First-principles data

At the DFT (LDA) level, Ga4P2AsSb (P3m1) (remark: doubtful: it includes the strain energy of another functional's geometry) shows an E_form of -0.23 eV/atom. According to SevenNet-0 (machine-learned potential), SnSb2S2Te2 (R3m) (remark: doubtful: it includes the strain energy of another functional's geometry) has an E_form of -0.22 eV/atom. At the DFT-PBEsol level, In3AlGa2N6 (C2/m) (remark: doubtful: it includes the strain energy of another functional's geometry) shows an E_form of -0.29 eV/atom. At the r2SCAN+D3(BJ) level, InAlAsP (Pmn2_1) (remark: doubtful: it includes the strain energy of another functional's geometry) shows an E_form of -0.50 eV/atom. At the DFT-PBEsol level, ordered Sc0.5In0.5N (C2/m) shows an E_form of -0.90 eV/atom. At the DFT-r2SCAN level, manganese vanadium aluminum boride (MnV3Al2B4) (Cm) shows an E_form of -0.56 eV/atom. At the DFT-PBEsol level, a free-standing 2D crystal of ordered In0.75Ga0.25S shows an E_form of -0.55 eV/atom. According to DFT-PBE, MgGeN2 (magnesium germanium nitride) (R-3m) (remark: doubtful: it includes the strain energy of another functional's geometry) has an E_form of -0.32 eV/atom. At the DFT-r2SCAN level, V2RuCoGe2 (Pmn21) shows an E_form of -0.21 eV/atom. At the DFT-PBEsol level, SrHfCd4Sb4 (P2/m) shows an E_form of -0.21 eV/atom. According to r2SCAN+rVV10, Sn2PtS3Se3 (Cm) has an E_form of -0.51 eV/atom. According to DFT-r2SCAN, barium gallium arsenide (Ba7Ga4As9) (Pmmn) (remark: doubtful: it includes the strain energy of another functional's geometry) has an E_form of -1.11 eV/atom.